DFT results

Calculations on Ag3 La4 Sn1 (I4/mmm) with PET-OMat-S (machine-learned potential) yield an elastic modulus C44 of 22.59 GPa, an isotropic Poisson ratio (VRH) of 0.354, a longitudinal sound velocity v_l (polycrystalline) of 3.102 km s⁻¹, a transverse wave speed c_T in a polycrystalline solid of 1.475 km s⁻¹ and a Debye characteristic temperature from elastic data of 161.0 K.
Calculations on Ti2V2AlN3 (P63/mmc) with PET-OMAD-S (machine-learned potential) yield an elastic modulus C44 of 152.1 GPa and an isotropic Poisson ratio (VRH) of 0.243.